DFT results

When Ag2Hg4B2Se3S5 in P1 is calculated with GGA-PBEsol, the directionally averaged hole effective mass (harmonic mean) is 0.170 m₀, the Hill-averaged shear modulus GH is 21.31 GPa, the E_VRH is 57.77 GPa, the maximum zone-centre vibrational frequency of the computational cell is 653.6 cm-1, the ΔE_mix vs. Pmn21 AgHg2BS4 and Pmn21 AgHg2BSe4 is -5.191 meV per atom and the Poisson's ratio from the Hill-averaged bulk and shear moduli is 0.355.
We ran GGA-PBEsol on LaBiO3 in R-3 (pressure: 2 GPa) (remark: without LO-TO splitting) and found that its highest Γ-point phonon frequency is 543 cm-1.
When CaAuC2 in Amm2 is calculated with HSE06, the N(E) within ~0.2 eV of EF is 0.183 states/eV per atom and the mean magnitude of the group velocity on the Fermi surface is 6.549 10⁵ m/s.
When Hf3NbC2N2 in P4/mmm is calculated with LDA, the N(E) within ~0.2 eV of EF is 0.297 states/eV per atom.
We ran revTPSS on NbVFe in Imma and found that its N(E) within ~0.2 eV of EF is 1.242 states/eV per atom.
We ran r2SCAN+D3(BJ)-ATM on BaPdBi2O6 in R3 and found that its effective mass of electrons is 1.91 m₀.
We ran r2SCAN+D4 on In4AlAs4Sb in R3m (remark: doubtful: it includes the strain energy of another functional's geometry) and found that its formation energy is -0.35 eV/atom.
We ran r²SCAN on Ga3Al4P6Bi in R3m and found that its atomic volume is 21.8 Å³ per atom.